Calculated properties

CaNiP2O7 (P-1) by r²SCAN+U → rms displacement at 298 K (P, a) 0.067 Å, rms displacement at 298 K (P, b) 0.065 Å, rms displacement at 298 K (P, c) 0.071 Å, rms displacement at 298 K (O, a) 0.089 Å, rms displacement at 298 K (O, b) 0.087 Å, rms displacement at 298 K (O, c) 0.096 Å
Sr6CaZr(BO3)6 (R-3, #148) by r2SCAN → rms displacement at 298 K (Sr, c) 0.090 Å, rms displacement at 298 K (Sr, perpendicular to c) 0.093 Å, rms displacement at 298 K (Ca, c) 0.080 Å, rms displacement at 298 K (Ca, perpendicular to c) 0.084 Å, rms displacement at 298 K (Zr, c) 0.064 Å, rms displacement at 298 K (Zr, perpendicular to c) 0.071 Å
Nd2CoMnO6 (P2_1/c, #14) by r²SCAN+U → rms displacement at 298 K (Mn, a) 0.054 Å, rms displacement at 298 K (Mn, b) 0.056 Å, rms displacement at 298 K (Mn, c) 0.054 Å, rms displacement at 298 K (O, a) 0.076 Å, rms displacement at 298 K (O, b) 0.079 Å, rms displacement at 298 K (O, c) 0.077 Å
Cs3AlTe3 (P2_1/c, #14) by r²SCAN+rVV10 → rms displacement at 298 K (Te, a) 0.171 Å, rms displacement at 298 K (Te, b) 0.177 Å, rms displacement at 298 K (Te, c) 0.164 Å
MgGaON (Pca2_1, #29) by r2SCAN → rms displacement at 298 K (Mg, a) 0.071 Å, rms displacement at 298 K (Mg, b) 0.071 Å, rms displacement at 298 K (Mg, c) 0.076 Å, rms displacement at 298 K (Ga, a) 0.061 Å, rms displacement at 298 K (Ga, b) 0.064 Å, rms displacement at 298 K (Ga, c) 0.062 Å
CaLa2S2F4 (I4/mmm) by r2SCAN → rms displacement at 298 K (F, c) 0.094 Å, rms displacement at 298 K (F, perpendicular to c) 0.103 Å
PbVO3 (P4mm, #99) by r²SCAN+U → rms displacement at 298 K (Pb, c) 0.090 Å, rms displacement at 298 K (Pb, perpendicular to c) 0.080 Å, rms displacement at 298 K (V, c) 0.083 Å, rms displacement at 298 K (V, perpendicular to c) 0.064 Å, rms displacement at 298 K (O, c) 0.102 Å, rms displacement at 298 K (O, perpendicular to c) 0.092 Å
Ca2RhSbO6 (P2_1/c, #14) by r2SCAN → rms displacement at 298 K (Ca, a) 0.078 Å, rms displacement at 298 K (Ca, b) 0.075 Å, rms displacement at 298 K (Ca, c) 0.081 Å, rms displacement at 298 K (Rh, a) 0.052 Å, rms displacement at 298 K (Rh, b) 0.050 Å, rms displacement at 298 K (Rh, c) 0.052 Å
Ag2SnF7 (C2/c) by r2SCAN → rms displacement at 298 K (F, a) 0.143 Å, rms displacement at 298 K (F, b) 0.133 Å, rms displacement at 298 K (F, c) 0.158 Å
LaMnF5 (C2/c, #15) by r²SCAN+U → rms displacement at 298 K (F, a) 0.163 Å, rms displacement at 298 K (F, b) 0.169 Å, rms displacement at 298 K (F, c) 0.172 Å
DyCuS2 (Pnma, #62) by r2SCAN → rms displacement at 298 K (Dy, a) 0.089 Å, rms displacement at 298 K (Dy, b) 0.084 Å, rms displacement at 298 K (Dy, c) 0.096 Å, rms displacement at 298 K (Cu, a) 0.133 Å, rms displacement at 298 K (Cu, b) 0.139 Å, rms displacement at 298 K (Cu, c) 0.118 Å
Ag3SnP7 (P2_1/m, #11) by r2SCAN → rms displacement at 298 K (Ag, a) 0.103 Å, rms displacement at 298 K (Ag, b) 0.125 Å, rms displacement at 298 K (Ag, c) 0.097 Å, rms displacement at 298 K (Sn, a) 0.088 Å, rms displacement at 298 K (Sn, b) 0.089 Å, rms displacement at 298 K (Sn, c) 0.086 Å
ZnCo3O7 (R-3, #148) by r²SCAN+U → rms displacement at 298 K (Zn, c) 0.077 Å, rms displacement at 298 K (Zn, perpendicular to c) 0.081 Å, rms displacement at 298 K (Co, c) 0.076 Å, rms displacement at 298 K (Co, perpendicular to c) 0.055 Å, rms displacement at 298 K (O, c) 0.085 Å, rms displacement at 298 K (O, perpendicular to c) 0.071 Å
Ba2Ho(BO3)2Cl (P2_1/m, #11) by r2SCAN → rms displacement at 298 K (Ba, a) 0.094 Å, rms displacement at 298 K (Ba, b) 0.098 Å, rms displacement at 298 K (Ba, c) 0.100 Å, rms displacement at 298 K (Ho, a) 0.067 Å, rms displacement at 298 K (Ho, b) 0.065 Å, rms displacement at 298 K (Ho, c) 0.081 Å
LaCuTeS (P2_1/c, #14) by r2SCAN → rms displacement at 298 K (La, a) 0.094 Å, rms displacement at 298 K (La, b) 0.083 Å, rms displacement at 298 K (La, c) 0.093 Å, rms displacement at 298 K (Cu, a) 0.113 Å, rms displacement at 298 K (Cu, b) 0.126 Å, rms displacement at 298 K (Cu, c) 0.116 Å
CuRhGeS4 (Imma) by r2SCAN → rms displacement at 298 K (Cu, a) 0.094 Å, rms displacement at 298 K (Cu, b) 0.097 Å, rms displacement at 298 K (Cu, c) 0.096 Å, rms displacement at 298 K (Rh, a) 0.061 Å, rms displacement at 298 K (Rh, b) 0.058 Å, rms displacement at 298 K (Rh, c) 0.058 Å
Sr2Ca2As2O (I4/mmm, #139) by r²SCAN+rVV10 → rms displacement at 298 K (Sr, c) 0.089 Å, rms displacement at 298 K (Sr, perpendicular to c) 0.103 Å, rms displacement at 298 K (Ca, c) 0.103 Å, rms displacement at 298 K (Ca, perpendicular to c) 0.084 Å, rms displacement at 298 K (As, c) 0.084 Å, rms displacement at 298 K (As, perpendicular to c) 0.089 Å
Sr5N2Se2 (C2/m, #12) by r²SCAN+rVV10 → rms displacement at 298 K (Se, a) 0.099 Å, rms displacement at 298 K (Se, b) 0.097 Å, rms displacement at 298 K (Se, c) 0.123 Å
BiMgO2F (P4mm, #99) by r²SCAN+rVV10 → rms displacement at 298 K (F, c) 0.097 Å, rms displacement at 298 K (F, perpendicular to c) 0.151 Å
Ca2PtAlO6 (P2_1/c, #14) by r2SCAN → rms displacement at 298 K (Ca, a) 0.078 Å, rms displacement at 298 K (Ca, b) 0.077 Å, rms displacement at 298 K (Ca, c) 0.078 Å, rms displacement at 298 K (Pt, a) 0.048 Å, rms displacement at 298 K (Pt, b) 0.048 Å, rms displacement at 298 K (Pt, c) 0.047 Å
Ba5SnTe6 (C2/m) by r²SCAN+rVV10 → rms displacement at 298 K (Ba, a) 0.118 Å, rms displacement at 298 K (Ba, b) 0.118 Å, rms displacement at 298 K (Ba, c) 0.119 Å, rms displacement at 298 K (Sn, a) 0.173 Å, rms displacement at 298 K (Sn, b) 0.170 Å, rms displacement at 298 K (Sn, c) 0.179 Å
FeAsSe (P2_1/c, #14) by r2SCAN → rms displacement at 298 K (Fe, a) 0.054 Å, rms displacement at 298 K (Fe, b) 0.053 Å, rms displacement at 298 K (Fe, c) 0.053 Å, rms displacement at 298 K (As, a) 0.062 Å, rms displacement at 298 K (As, b) 0.060 Å, rms displacement at 298 K (As, c) 0.063 Å
SrThP2S8 (P4_2/mbc, #135) by r²SCAN+rVV10 → rms displacement at 298 K (Sr, c) 0.110 Å, rms displacement at 298 K (Sr, perpendicular to c) 0.126 Å, rms displacement at 298 K (Th, c) 0.085 Å, rms displacement at 298 K (Th, perpendicular to c) 0.105 Å, rms displacement at 298 K (P, c) 0.094 Å, rms displacement at 298 K (P, perpendicular to c) 0.108 Å
Li4BiRhO6 (C2, #5) by r2SCAN → rms displacement at 298 K (Rh, a) 0.059 Å, rms displacement at 298 K (Rh, b) 0.062 Å, rms displacement at 298 K (Rh, c) 0.065 Å, rms displacement at 298 K (O, a) 0.084 Å, rms displacement at 298 K (O, b) 0.088 Å, rms displacement at 298 K (O, c) 0.084 Å